First-principles data

Crystal; Space group; System; Functional; Result
La3Au3Bi4; I-43d; -; PBEsol+D3; calculated min. direct gap 0.421 eV
hexagonal arsenic(V) chloride; P63/mmc; at the lattice parameters of SbCl5; PBE0; calculated min. direct gap 3.635 eV
C2H7N3O2; P-1; +1.2% biaxial strain in the (010) plane; HSE06+D3; "calculated min. direct gap 5.272 eV; m_h* (harmonic average over directions) 3.688 m0; strain energy per atom -0.029 meV/atom; average in-plane normal stress (+ tensile, − compressive) 0.336 GPa"
cubic BeTiIrAl; F-43m; -; B1WC; "calculated min. direct gap 1.874 eV; G_Hill 84.27 GPa; Young's modulus E in the Hill approximation 221.7 GPa; C11 247.4 GPa; C12 176.5 GPa; C44 148.5 GPa"
monoclinic C3H6MoN2O6; P21/m; pressurized to 3 GPa; rVV10; calculated min. direct gap 2.451 eV
tetragonal antimonyl iodide; P4/nmm; -; HSE03; "calculated min. direct gap 2.233 eV; median optical transition energy 4.962 eV"
orthorhombic MgHgZnTe3; Imm2; [010]–[001] shear strain: +5.4%; hybrid DFT (HSE06); "calculated min. direct gap 1.390 eV; m_h* (harmonic average over directions) 0.265 m0; strain energy per atom 6.663 meV/atom; shearing stress 1.210 GPa"
trigonal Pb5BeS3Se3; P3m1; -; hybrid DFT (HSE06); calculated min. direct gap 1.783 eV